Simulation summary

W2SnS6 (P3m1) | rSCAN | electronic density of states near the Fermi level (within about 0.2 eV) 0.044 states/eV per atom
CoGeO3 (R32), no spin | DFT-r2SCAN | electronic density of states near the Fermi level (within about 0.4 eV) 0.749 states/eV per atom | energy relative to the ferromagnetically initialized state 1259 meV per Co atom
Mg2RhAl (P6_3/mmc) | DFT-HSE06 | electronic density of states near the Fermi level (within about 0.2 eV) 0.471 states/eV per atom
ordered Hg0.2Zn0.8S0.4Te0.6 (Cm) | Stillinger-Weber (force field) | min. optical phonon freq. at Γ (imag. as negative) 60.01 cm⁻¹
MgAuP (P6_3/mmc), at 4 GPa | vdW-DF2 | electronic density of states near the Fermi level (within about 0.2 eV) 0.265 states/eV per atom
ferroelectric orthorhombic HfO2 | TPSS | ΔEf -3.60 eV atom⁻¹; vs measured: HfO2 (phase not stated): formation enthalpy -271.1 kcal/mol, or -3.919 eV/atom (298 K)
Fe2Mn (C2/m), -1.5% uniaxial strain along [010] | HSE03 | calculated band-gap energy 0.00 eV
InHf5N4 (C2/m) | PET-OMat-S (machine-learned potential) (remark: without LO-TO splitting) | maximum zone-center phonon frequency (no LO-TO splitting) 533 cm⁻¹